When PbLaAgCl6 in P3 is calculated with r²SCAN+rVV10, the enthalpy of formation is -1.91 eV atom⁻¹.
When Ga1 Mg1 Rh2 in Fm$\bar{3}$m is calculated with GGA-PBEsol, the magnetization M is 0.00 μB/atom.
We ran r²SCAN on Al5 Ca5 H2 Si3 in R3m and found that its volume is 21.3 Å^3/atom.
When Be1 Ge2 Ir2 in P$\bar{3}$m1 is calculated with r²SCAN, the magnetization M is 0.00 μB/atom.
We ran HSE on Cs2 O7 Ti3 in P$\bar{4}$2$_1$m and found that its computed smallest direct gap is 5.62 eV.
When Cu1 La2 Zn1 in Fm$\bar{3}$m is calculated with GGA-PBEsol, the volume is 24.2 Å^3/atom.
When B2 O9 W2 in Cmm2 is calculated with HSE, the computed VBM–CBM gap is 3.97 eV.
We ran r²SCAN+rVV10 on Ag1 Lu1 Te2 in P3m1 and found that its ρ$_{calc}$ is 7.31 g cm⁻³, its energy above the lowest-energy combination of other phases is 39 meV per atom and its crystal binding energy relative to isolated atoms is 4.13 eV atom⁻¹. In the lab, it shows a density of 8.06 g/cm³ (trigonal, CuScS2 type, X-ray).